First-principles data

According to r²SCAN+rVV10 with HSE06 band edges, cubic scandium trialuminide (100)/rhombohedral germanium telluride (11-20) (remark: this method failed a lab check: a barrier's change between two metals on one substrate) has a hole barrier of 0.15 eV.

At the r²SCAN with hybrid band edges level, amorphous Ti0.9Ba0.1O1.9 on GaN (remark: a learned potential made the glass; this method missed its lab check) shows a hole barrier of 0.928 eV.

According to r²SCAN+rVV10 with HSE06 band edges, fcc copper(111)/orthorhombic LaAsTe(101) (remark: this method failed a lab check: a barrier's change between two metals on one substrate) has a hole barrier of 0.28 eV.

At the r²SCAN+rVV10 with HSE06 band edges level, η′-Cu6Sn5(110)/orthorhombic LaAsTe(100) (remark: this method failed a lab check: a barrier's change between two metals on one substrate) shows a hole barrier of 0.21 eV.

According to r²SCAN with hybrid band edges, the a-Ti0.8Si0.2O2/gallium nitride interface (remark: a learned potential made the glass; this method missed its lab check) has a hole barrier of 1.464 eV.

According to r²SCAN with hybrid band edges, amorphous Nb2Zr2O9 on GaN (remark: a learned potential made the glass; this method missed its lab check) has a hole barrier of 1.087 eV.

At the r²SCAN+rVV10 with HSE06 band edges level, L12 NbIr3(111)/trigonal CaMg2Bi2(0001) (remark: this method failed a lab check: a barrier's change between two metals on one substrate) shows a hole barrier of 0.27 eV.

According to r²SCAN+rVV10 with HSE06 band edges, rock-salt protactinium nitride (110)/rhombohedral germanium telluride (11-20) (remark: this method failed a lab check: a barrier's change between two metals on one substrate) has a hole barrier of -0.22 eV.

According to r²SCAN with hybrid band edges, the a-Al0.8Nd0.2O1.5/gallium nitride interface (remark: a learned potential made the glass; 4f levels left out; this method missed its lab check) has a hole barrier of 1.303 eV.

At the r²SCAN with HSE06 band edges level, a niobium contact on aluminum antimonide (001) (remark: this method failed a lab check: a barrier's change between two contacts on one III–V crystal; this method failed a lab check: a barrier's change between two nitrides or other such compounds on Si or Ge) shows a hole barrier of 0.56 eV.

According to r²SCAN with hybrid band edges, the a-Ti0.9Y0.1O1.95/gallium nitride interface (remark: a learned potential made the glass; this method missed its lab check) has a hole barrier of 0.999 eV.